Computed values

Formula  Symmetry  Theory  Harmonic mean of the directional hole effective masses [m0]
NaSbOSe  R3m  r²SCAN+D4  1.111